DFT results

Crystal; Space group; System; Method; Calculated band gap [eV]
Nb₆MoRu; Pmmm, #47; -; mBEEF; 0.00
C₂₀H₁₇N₃O₃; P1, #1; at 1.5 GPa; HSE06+D3(BJ); 4.00